clean C54-TiSi2(001), reaction HfCl4 → HfCl4* (between the inhibitors) at a full inhibitor layer of (dimethylamino)trimethylsilane (bound by SiMe3(NMe2) → SiC3H9* + C2H6N*; 1.3 per nm²), 1.57 nm² cell
functional: rev-vdW-DF2//r²SCAN+rVV10
remark: not checked against measurements; the inhibitors move aside, over an unknown barrier; the slab has a lower form
reaction energy (from the separated reactants to the adsorbed products): -2.06 eV